Computed values

| crystal | space group | system | method | result |
|---|---|---|---|---|
| FeB-type HfSi | - | [010]–[100] shear strain: +1.12% | hybrid DFT (HSE06) | density of states N(E) averaged over approximately E<sub>F</sub> ± 0.2 eV 0.170 states/eV per atom; ΔE vs. the undeformed cell 1.050 meV per atom; τ<sub>shear</sub> 1.765 GPa |
| CuNb<sub>2</sub>Sb<sub>3</sub> | P-4m2 | ε_[001] = -1.5%, uniaxial | MN12-SX | calculated E<sub>gap</sub> 0.0 eV |
| ZnHfN<sub>2</sub> | R-3m | - | DFT (r2SCAN) | heat of formation -1.1 eV atom⁻¹ |
| CaLaAgSe<sub>3</sub> | P2<sub>1</sub>/m | - | DFT-LDA | hole effective mass m<sub>h</sub>* harmonically averaged over directions 0.475 m₀ |
| SiS<sub>2</sub>F<sub>5</sub> | C2/m | at the lattice parameters of SiSe<sub>2</sub>F<sub>5</sub> | r²SCAN+D3(BJ) | density of states N(E) averaged over approximately E<sub>F</sub> ± 0.2 eV 0.169 states/eV per atom |
| NbVB<sub>4</sub> | Pmma | superlattice with a 2 + 2 repeat | DFT (PBEsol) | calculated E<sub>gap</sub> 0.0 eV |
| Zr2TiAg | P4/mmm | - | MS1 | heat of formation -0.1 eV atom⁻¹ |
| CdZn<sub>3</sub>SSe<sub>3</sub> | Cm | - | r²SCAN50+SOC | V/N 23 Å³/atom |